First-principles data

Formula  System  Functional  Remark  Result
gaseous Mo(acac)2  name: bis(acetylacetonato)molybdenum  G0W0@ωB97X-D3(BJ)//ωB97X-D3(BJ)  not checked against measurements  electron binding energy of occupied level 19, numbered downward from the highest with degenerate levels taken together 14.5 eV; electron binding energy of occupied level 20, numbered downward from the highest with degenerate levels taken together 14.9 eV; electron binding energy of occupied level 21, numbered downward from the highest with degenerate levels taken together 15.1 eV; electron binding energy of occupied level 22, numbered downward from the highest with degenerate levels taken together 16.0 eV; electron binding energy of occupied level 23, numbered downward from the highest with degenerate levels taken together 16.1 eV; electron binding energy of occupied level 24, numbered downward from the highest with degenerate levels taken together 16.5 eV
gaseous AlCl(NiPr2)  name: chloro(diisopropylamido)aluminium  G0W0@ωB97X-D3(BJ)//ωB97X-D3(BJ)  not checked against measurements  electron binding energy of occupied level 19, numbered downward from the highest with degenerate levels taken together 22.4 eV; electron binding energy of occupied level 20, numbered downward from the highest with degenerate levels taken together 23.2 eV; electron binding energy of occupied level 21, numbered downward from the highest with degenerate levels taken together 24.5 eV; electron binding energy of occupied level 22, numbered downward from the highest with degenerate levels taken together 24.6 eV; electron binding energy of occupied level 23, numbered downward from the highest with degenerate levels taken together 24.9 eV; electron binding energy of occupied level 24, numbered downward from the highest with degenerate levels taken together 27.5 eV
gaseous HfCl(NMe2)2  name: chlorobis(dimethylamido)hafnium  G0W0@ωB97X-D3(BJ)//ωB97X-D3(BJ)  not checked against measurements  electron binding energy of occupied level 19, numbered downward from the highest with degenerate levels taken together 27.3 eV; electron binding energy of occupied level 20, numbered downward from the highest with degenerate levels taken together 39.2 eV
gaseous Ta(SiMe3)Cl4  name: tetrachloro(trimethylsilyl)tantalum  G0W0@ωB97X-D3(BJ)//ωB97X-D3(BJ)  not checked against measurements  electron binding energy of occupied level 19, numbered downward from the highest with degenerate levels taken together 23.1 eV; electron binding energy of occupied level 20, numbered downward from the highest with degenerate levels taken together 24.6 eV; electron binding energy of occupied level 21, numbered downward from the highest with degenerate levels taken together 25.3 eV
gaseous CoCp(CO)(NH3)  name: ammine(carbonyl)(cyclopentadienyl)cobalt  G0W0@ωB97X-D3(BJ)//ωB97X-D3(BJ)  not checked against measurements; a ground state's spin is unsure  electron binding energy of occupied level 19, numbered downward from the highest with degenerate levels taken together 15.0 eV; electron binding energy of occupied level 20, numbered downward from the highest with degenerate levels taken together 17.0 eV; electron binding energy of occupied level 21, numbered downward from the highest with degenerate levels taken together 17.4 eV; electron binding energy of occupied level 22, numbered downward from the highest with degenerate levels taken together 17.6 eV; electron binding energy of occupied level 23, numbered downward from the highest with degenerate levels taken together 18.2 eV; electron binding energy of occupied level 24, numbered downward from the highest with degenerate levels taken together 21.8 eV
gaseous Pt(CO)2(SMe2)  name: dicarbonyl(dimethyl sulfide)platinum  G0W0@ωB97X-D3(BJ)//ωB97X-D3(BJ)  not checked against measurements  electron binding energy of occupied level 19, numbered downward from the highest with degenerate levels taken together 23.5 eV; electron binding energy of occupied level 20, numbered downward from the highest with degenerate levels taken together 25.8 eV; electron binding energy of occupied level 21, numbered downward from the highest with degenerate levels taken together 34.1 eV
gaseous TaCl3(OiPr)  name: trichloro(isopropoxo)tantalum  G0W0@ωB97X-D3(BJ)//ωB97X-D3(BJ)  not checked against measurements  electron binding energy of occupied level 19, numbered downward from the highest with degenerate levels taken together 23.2 eV; electron binding energy of occupied level 20, numbered downward from the highest with degenerate levels taken together 24.5 eV; electron binding energy of occupied level 21, numbered downward from the highest with degenerate levels taken together 25.1 eV; electron binding energy of occupied level 22, numbered downward from the highest with degenerate levels taken together 31.2 eV
gaseous IrCp(C2Me2)  name: (2-butyne)(cyclopentadienyl)iridium  G0W0@ωB97X-D3(BJ)//ωB97X-D3(BJ)  not checked against measurements  electron binding energy of occupied level 19, numbered downward from the highest with degenerate levels taken together 24.6 eV; electron binding energy of occupied level 20, numbered downward from the highest with degenerate levels taken together 27.3 eV
gaseous TaCl3(OiPr)2  name: trichlorodiisopropoxotantalum  G0W0@ωB97X-D3(BJ)//ωB97X-D3(BJ)  not checked against measurements  electron binding energy of occupied level 19, numbered downward from the highest with degenerate levels taken together 16.1 eV; electron binding energy of occupied level 20, numbered downward from the highest with degenerate levels taken together 17.2 eV; electron binding energy of occupied level 21, numbered downward from the highest with degenerate levels taken together 20.0 eV; electron binding energy of occupied level 22, numbered downward from the highest with degenerate levels taken together 23.0 eV; electron binding energy of occupied level 23, numbered downward from the highest with degenerate levels taken together 23.7 eV; electron binding energy of occupied level 24, numbered downward from the highest with degenerate levels taken together 24.3 eV
gaseous NbF4(OtBu)  name: (tert-butoxo)tetrafluoroniobium  G0W0@ωB97X-D3(BJ)//ωB97X-D3(BJ)  not checked against measurements  electron binding energy of occupied level 19, numbered downward from the highest with degenerate levels taken together 17.2 eV; electron binding energy of occupied level 20, numbered downward from the highest with degenerate levels taken together 19.7 eV; electron binding energy of occupied level 21, numbered downward from the highest with degenerate levels taken together 23.4 eV; electron binding energy of occupied level 22, numbered downward from the highest with degenerate levels taken together 25.9 eV; electron binding energy of occupied level 23, numbered downward from the highest with degenerate levels taken together 31.5 eV; electron binding energy of occupied level 24, numbered downward from the highest with degenerate levels taken together 35.2 eV